Simulation summary

silver cadmium aluminum sulfide (AgCd₂AlS₄) (space group C2, no. 5)
functional: HSEsol
remark: doubtful: it includes the strain energy of another functional's geometry
energy per atom referenced to the I-42m atomic arrangement: 8.604 meV atom⁻¹

Cd4AsSe2I (space group C2)
functional: DFT-PBEsol
energy per atom referenced to the I-42m atomic arrangement: -3.596 meV atom⁻¹

HfTi2Pt4Sb4 (space group C2)
functional: PET-OMat-S (machine-learned potential)
energy per atom referenced to the I-42m atomic arrangement: -2.430 meV atom⁻¹

mercury zinc telluride (Hg₃ZnTe₄) (space group Pmm2, no. 25)
functional: WC
energy per atom referenced to the I-42m atomic arrangement: 4.031 meV atom⁻¹

Li3AgI4 (space group Pmm2)
functional: DFT (LDA)
remark: doubtful: it includes the strain energy of another functional's geometry
energy per atom referenced to the I-42m atomic arrangement: 0.143 meV atom⁻¹

Cu₂HgGeTe₄ (space group C2, no. 5)
functional: r²SCANh
remark: doubtful: it includes the strain energy of another functional's geometry
energy per atom referenced to the I-42m atomic arrangement: 16.89 meV atom⁻¹

lithium mercury bromide (Li₂HgBr₄) (space group Ama2, no. 40)
functional: PBEsol+D3(BJ)
remark: doubtful: it includes the strain energy of another functional's geometry
energy per atom referenced to the I-42m atomic arrangement: 18.37 meV atom⁻¹

copper bismuth scandium selenide (Cu₂BiScSe₄) (space group Pmm2, no. 25)
functional: DFT-PBEsol
energy per atom referenced to the I-42m atomic arrangement: 1.961 meV atom⁻¹

Cu₃AsS₄ (space group Amm2, no. 38)
functional: hybrid DFT (HSE06)
remark: doubtful: it includes the strain energy of another functional's geometry
energy per atom referenced to the I-42m atomic arrangement: 147.1 meV atom⁻¹

tin copper oxide (SnCu₃O₄) (space group Pmm2, no. 25)
functional: DFT (r2SCAN)
remark: doubtful: it includes the strain energy of another functional's geometry
energy per atom referenced to the I-42m atomic arrangement: 7.070 meV atom⁻¹

In4SnSb2Se (space group Ama2)
functional: DFT-PBEsol
energy per atom referenced to the I-42m atomic arrangement: 15.29 meV atom⁻¹

silver copper tin telluride (Ag₂CuSnTe₄) (space group Aem2, no. 39)
functional: DFT (LDA)
remark: doubtful: it includes the strain energy of another functional's geometry
energy per atom referenced to the I-42m atomic arrangement: -4.429 meV atom⁻¹

indium aluminum antimonide (In₃AlSb₄) (space group Pmm2, no. 25)
functional: DFT-PBEsol
energy per atom referenced to the I-42m atomic arrangement: 2.325 meV atom⁻¹

copper zinc gallium telluride (Cu₂ZnGaTe₄) (space group C2, no. 5)
functional: DFT (LDA)
remark: doubtful: it includes the strain energy of another functional's geometry
energy per atom referenced to the I-42m atomic arrangement: -1.708 meV atom⁻¹

copper cadmium titanium selenide (Cu₂CdTiSe₄) (space group Amm2, no. 38)
functional: hybrid DFT (HSE06)
remark: doubtful: it includes the strain energy of another functional's geometry
energy per atom referenced to the I-42m atomic arrangement: 79.42 meV atom⁻¹

sodium indium gallium telluride (Na₂InGaTe₄) (space group Pmm2, no. 25)
functional: SG4
energy per atom referenced to the I-42m atomic arrangement: 4.413 meV atom⁻¹